First-principles data

MACE-MPA-0 (machine-learned potential) predicts that NbCu2Al in P4mm has a second-order elastic constant C44 of 114.9 GPa, a Poisson's ratio (Voigt–Reuss–Hill average) of 0.321, a vL (polycrystal) of 5.704 km s⁻¹, a polycrystalline transverse sound velocity of 2.932 km s⁻¹ and a Debye temperature from elastic constants of 404.9 K. GGA-PBEsol predicts that CsNbO3 in P4mm has a second-order elastic constant C33 of 59.07 GPa, a second-order elastic constant C44 of 26.85 GPa, a Poisson's ratio (Voigt–Reuss–Hill average) of 0.305, a vL (polycrystal) of 4.635 km s⁻¹, a polycrystalline transverse sound velocity of 2.457 km s⁻¹ and a Debye temperature from elastic constants of 314.0 K. HSE predicts that Rh2FeAl in P4/mmm has a polycrystalline transverse sound velocity of 3.354 km s⁻¹ and a Debye temperature from elastic constants of 470.4 K. GGA-PBEsol predicts that Ba4Hf3PbO12 in P4/mmm has an E_form of -3.01 eV atom⁻¹. r²SCAN predicts that NbWTiC3 in Amm2 has a calculated bandgap energy of 0.00 eV. r²SCAN gives Sc3Zr2TiCo6 in Cmmm (-1.2% biaxial strain in the (001) plane) (remark: doubtful) a minimum optical phonon frequency ω_min at the Γ point (imaginary modes negative) of 120.3 cm⁻¹. PBEsol+SOC predicts that HfV4W in F-43m (on the lattice of TiV4W) has a density of states N(E) averaged over approximately EF ± 0.2 eV of 1.268 states/eV per atom. PET-OMat-S (machine-learned potential) gives V9TiRe2 in Cmmm an E_form of -0.15 eV atom⁻¹. HSE predicts that KAcSnPbSe4 in I-4m2 has a calculated bandgap energy of 0.83 eV. HSE06+BSE gives CsTlTiF6 in P312 (on the lattice of CsTlZrF6) a ground-state direct-exciton binding energy of 2.966 eV, an energy of the lowest optically active exciton of 3.238 eV and a refractive index n at 589 nm with electron-hole interaction of 1.692. HISS predicts that Cu2CdIn2Se3S2 in Cm has a volume per atom of 23.9 Å^3/atom. HSE predicts that AgCuZnGeTe4 in I-4 (+1.5% biaxial strain in the (001) plane) (remark: doubtful) has a calculated lowest direct band-gap energy E_dir of 0.390 eV. AFQMC gives CsTlO2 in R-3m an atomization energy per atom of 3.225 eV atom⁻¹. HSE predicts that Cs2HfCl4Br2 in I4/mmm has a volume per atom of 35.5 Å^3/atom. GFN1-xTB (tight binding) gives B2AsN in P-4m2 (+1.5% biaxial strain in the (001) plane) (remark: without LO-TO splitting) a top zone-centre optical mode of 846 cm⁻¹. GGA-PBEsol gives TiSiO4 in Pmc21 an E_form of -2.90 eV atom⁻¹.